Computed values

## rutile SnO2 (P42/mnm), F on O's site next to a vacancy of Sn, charge -2, spin 1/2, about C1 symmetry, nucleus: Sn with 6 O at 2.06 to 2.08 Å, 3.57 Å from the atom with the most spin
HSE results
remark: the isotropic part lacks core polarization
principal ¹¹⁹Sn hyperfine value (smallest in size): 22.1 MHz
principal ¹¹⁹Sn hyperfine value (middle in size): 24.1 MHz
principal ¹¹⁹Sn hyperfine value (largest in size): 25.3 MHz

## quartz (silica) (P3221, no. 154), Sn-C pair (Sn_Si–C_O), charge -1, spin 1/2, about C1 symmetry, nucleus: Sn with 3 O at 1.96 Å and 1 C at 2.02 Å, part of the defect, 2.02 Å from the atom with the most spin
HSE results
remark: the isotropic part lacks core polarization
principal ¹¹⁹Sn hyperfine value (smallest in size): 619 MHz
principal ¹¹⁹Sn hyperfine value (middle in size): 712 MHz
principal ¹¹⁹Sn hyperfine value (largest in size): 727 MHz

## monoclinic hafnia (P21/c, no. 14), Hf-site Sn (Sn_Hf), charge -1, spin 1/2, about C1 symmetry, nucleus: Sn with 6 O at 2.06 to 2.37 Å, part of the defect and with the most spin
HSE results
remark: this charge is never the stable one; the isotropic part lacks core polarization
principal ¹¹⁹Sn hyperfine value (smallest in size): -25644 MHz
principal ¹¹⁹Sn hyperfine value (middle in size): -25653 MHz
principal ¹¹⁹Sn hyperfine value (largest in size): -25867 MHz

## anatase (titanium dioxide), Ti-site Sn (Sn_Ti), charge +1, spin 1/2, about C2v symmetry, nucleus: Sn with 6 O at 2.00 to 2.19 Å, part of the defect, 2.19 Å from the atom with the most spin
HSE results
remark: the isotropic part lacks core polarization
principal ¹¹⁹Sn hyperfine value (smallest in size): 119 MHz
principal ¹¹⁹Sn hyperfine value (middle in size): 121 MHz
principal ¹¹⁹Sn hyperfine value (largest in size): 135 MHz